DFT results

[r2SCAN+rVV10] orthorhombic BaAgCuSe2 (Cmme) (remark: elastically unstable): density = 6.48 g/cc